DFT-r2SCAN gives Y2Pt4Al3Si (P-4m2) a states at the Fermi level of 0.33 per eV per atom.
DFT-r2SCAN gives Ag2Zn (C2/c) a states at the Fermi level of 0.25 per eV per atom.
DFT-r2SCAN predicts that NbSb (P213) has a states at the Fermi level of 0.77 per eV per atom.
DFT-r2SCAN predicts that Sc<sub>4</sub>Nb<sub>2</sub>C<sub>3</sub>Bi<sub>3</sub> (C2/c, monoclinic) has a states at the Fermi level of 0.44 per eV per atom.
DFT-r2SCAN gives Mg<sub>5</sub>Zn<sub>4</sub>Sn (P4/mmm, tetragonal) a states at the Fermi level of 0.38 per eV per atom.
DFT-r2SCAN gives Y<sub>2</sub>Ag<sub>2</sub>Si<sub>3</sub> (Cmcm, orthorhombic) a states at the Fermi level of 0.24 per eV per atom.
r2SCAN+rVV10 predicts that CeAuBi2 (P4/nmm) has a states at the Fermi level of 0.46 per eV per atom.
r2SCAN+rVV10 predicts that Ba<sub>3</sub>Ag<sub>2</sub> (I4/mmm, tetragonal) has a states at the Fermi level of 0.96 per eV per atom.